compound & space group & case & functional & remark & result \\
\hline
alpha-gallium & - & +2.4% uniaxial strain along [010] & MACE-MPA-0 (machine-learned potential) & - & strain energy E$_{s}$ 1.740 meV atom⁻¹; uniaxial stress (tension positive) 1.193 GPa \\
BaZrAl$_{4}$Ge$_{4}$ & P2/m & -1% biaxial strain in the (001) plane & PET-OMAD-S (machine-learned potential) & - & strain energy E$_{s}$ 1.299 meV atom⁻¹; average in-plane stress (tensile positive) -1.008 GPa \\
Fe$_{2}$OSe & Cmmm & +2% biaxial strain in the (001) plane, other dimensions held & GGA-PBEsol & doubtful & strain energy E$_{s}$ 10.21 meV atom⁻¹ \\
Ga3AlPAs3 & Cm & +0.8% biaxial strain in the (010) plane & SevenNet-l3i5+D3(BJ) (machine-learned potential) & - & strain energy E$_{s}$ 1.134 meV atom⁻¹; average in-plane stress (tensile positive) 1.026 GPa \\
Cu$_{2}$PbO$_{2}$ & C2/c & -1.5% biaxial strain in the (010) plane & GGA-PBE & - & strain energy E$_{s}$ 1.917 meV atom⁻¹; average in-plane stress (tensile positive) -1.211 GPa \\
CaGa2As2 & R-3m & -1% uniaxial strain along [11-20] & PET-OMAD-S (machine-learned potential) & - & strain energy E$_{s}$ 0.728 meV atom⁻¹; uniaxial stress (tension positive) -1.014 GPa \\
zinc-blende Si$_{0.5}$Ge$_{0.5}$ & - & -1.6% biaxial strain in the (001) plane & GFN1-xTB (tight binding) & - & strain energy E$_{s}$ 4.422 meV atom⁻¹; average in-plane stress (tensile positive) -1.942 GPa \\
WGeSi & Cmcm & +1% biaxial strain in the (010) plane & GGA-PBEsol & - & strain energy E$_{s}$ 4.141 meV atom⁻¹; average in-plane stress (tensile positive) 4.670 GPa \\